Task: estimate the DFT-r2SCAN result for Sr3Pd7Sb2 (P2/m).
Answer: unscreened Drude ħω_p 3.23 eV, unscreened plasma energy (minimum over polarisation directions) 2.54 eV, lowest plasmon energy ħω_pl 10.10 eV, solar-weighted absorptance of an optically thick sample 46 %, daylight transmission at 10 nm thickness 33 % and hyperbolic window width 0.00 eV